* surface-bound PF3 on the mixed Ru/Si-terminated (110) plane of RuSi with the CsCl crystal structure, 0.97 nm² cell: harmonic free energies on r2SCAN+rVV10//rev-vdW-DF2 (remark: not checked against measurements; rough, and ignores reactions) equilibrium surface coverage at 200 °C under 10 Pa of PF3 4.1 per nm², equilibrium surface coverage at 300 °C under 10 Pa of PF3 4.1 per nm², equilibrium surface coverage at 400 °C under 10 Pa of PF3 3.1 per nm²
* hcp Co, Ti substitutional (TiCo): RPBE (remark: this method missed its lab check) formation energy change ΔE_form for a -1.5% hydrostatic change in cell volume 67 meV, formation energy change ΔE_form for a +1.5% hydrostatic change in cell volume -66 meV, change in defect formation energy at -2% biaxial strain in the (001) plane 113 meV, change in defect formation energy at +2% biaxial strain in the (001) plane -117 meV, strain-induced shift in formation energy, uniaxial stress along [100], ε = -1% 16 meV, strain-induced shift in formation energy, uniaxial stress along [100], ε = +1% -16 meV
* CrGa4 (Im-3m), r2SCAN structure: r2SCAN + Boltzmann transport with a constant mean free path (remark: not checked against measurements) transverse orbital magnetoresistance ratio averaged over three axes for field times mean free path of 100 T nm 2.8 %, transverse orbital magnetoresistance ratio averaged over three axes for field times mean free path of 1000 T nm 130 %, ordinary (orbital) longitudinal magnetoresistance averaged over three axes at a field–mean-free-path product of 100 T nm 0.92 %, ordinary (orbital) longitudinal magnetoresistance averaged over three axes at a field–mean-free-path product of 1000 T nm 12 %
* gas-phase reaction GeCl3(NMe2) → GeCl3 + NMe2: a collision-limit estimate on r2SCAN-D4//PBE0-D3(BJ) (remark: not checked against measurements) upper bound on log10(k∞/s⁻¹) at 200 °C -9.9, upper bound on log10(k∞/s⁻¹) at 300 °C -4.7, upper bound on log10(k∞/s⁻¹) at 400 °C -1.1
* the gas-phase dissociation In(O)H → InO + H: PBE0-D3(BJ)//ωB97X-D3(BJ) (remark: not checked against measurements) 0 K bond dissociation energy 2.32 eV
* AlN(0001) with 75% of the surface Al atoms terminated by NH2 and 25% by NH3, after adsorption of 6.0 HF/nm², 1.00 nm² cell: HSE06//r2SCAN+rVV10 (remark: the polar slab has an unscreened field) valence band edge of the top half of the slab, referenced to the vacuum level -5.77 eV, conduction band minimum of the slab's upper half relative to vacuum -0.79 eV
* 3R-MoS2 (R3m), Al on Mo's site: r2SCAN+rVV10 with HSE06 band edges (remark: a charge may not be stable; this method missed its lab check) minimum stable charge q_min -3 e
* MoN (Pnma), vacancy-mediated migration of Ni, on Mo's site, paired with a vacancy of Mo, axes b < c < a: r2SCAN Bader charge of Ni in the lowest-energy configuration 0.78 e, magnetic moment of the nickel atom in the minimum-energy configuration 0.0 μB, relaxation volume in the lowest-energy state -5.8 Å3, minimum Ni-N distance in the ground state 1.84 Å
* the reaction Al(CH3O)Cl* → Al(CH3O)* + Cl* on Al-terminated Al3Ta(110): harmonic transition-state theory on rev-vdW-DF2 (remark: this method missed its lab check on barriers) log10 of the forward rate coefficient in s⁻¹ at 200 °C 4.7, log10 of the forward rate coefficient in s⁻¹ at 300 °C 6.2, log10 of the forward rate coefficient in s⁻¹ at 400 °C 7.1, log10 k_b (s⁻¹ per site, unit coverages) at 300 °C 13.1
* bare (100)-oriented silicon surface with asymmetric dimers in a primitive (2×2) pattern, F atom (bonded to Si of the surface) of reacted HF (split into F (on Si) and H (on Si)), coverage 0.85 per nm²: PBEsol ΔSCF on r2SCAN+rVV10 geometries (remark: not checked against measurements; other products may be lower) E_B(F 1s) − E_B(F 1s, F bonded to H in HF gas) -3.76 eV
* bare W(110) surface, MoOCl4 adsorbed on a full inhibitor layer of pyridine (bound by pyridine → C5H4N* + ½ H2; 4.7 per nm²), less one molecule per cell,, 1.48 nm² cell: transition-state theory on r2SCAN+rVV10 (remark: not checked against measurements; the inhibitors move aside, over an unknown barrier; with estimated vibrations) Arrhenius activation energy for molecular desorption (400 °C) 3.37 eV, log10 of the pre-exponential factor for molecular desorption in s⁻¹ at 400 °C 18.0, log10[k_des,mol (s⁻¹)] at 250 °C -14.6, log10[k_des,mol (s⁻¹)] at 400 °C -7.3, log10[k_des,mol (s⁻¹)] at 550 °C -2.7
* Ru(0001), with a quarter layer of O in hcp hollows (2×2), C atom (bonded to O and 2 C) of intact adsorbed acetone, coverage 0.99 per nm²: r2SCAN ΔSCF on r2SCAN+rVV10 geometries C 1s core-level binding energy (CLBE, Fermi-level reference, aligned to one measured peak) 285.89 eV